Q: What does DFT-PBE give for CoFe5Se6 [P-3m1] (uniaxial [11-20] strain of +1.5%)?
A: The volume is 16 Å³ per atom.

Task: estimate the DFT-PBEsol result for Ag3In4 [I4/mmm].
Answer: volume 21 Å³ per atom

Q: What does DFT-r2SCAN give for LiBiTiSnO6 [R3] (+0.75% uniaxial strain along [11-20])?
A: The volume is 12 Å³ per atom.

Task: estimate the MACE-MPA-0 (machine-learned potential) result for CuMo9PtRu [P4mm].
Answer: volume 15 Å³ per atom